DFT results

hydroxylated (0001) surface of wurtzite ZnO with 5.6 bridging OH groups per nm², surface Zn atom (bonded to 4 O; 1.3 Å below the adsorbate-free surface's top heavy atom; one of 4 alike) beside intact adsorbed SiF4, surface coverage 0.92 nm⁻² by HSE06 ΔSCF on r²SCAN+rVV10 geometries (remark: its lab check passed, but had no case like this; the slab has an unscreened polarization field; the slab's own field lowers the top's lines by roughly 0.2 eV against the substrate's; a bond of the surface opens) -> core-level Zn 2p3/2 binding-energy shift (relative to the substrate's own line) 0.44 eV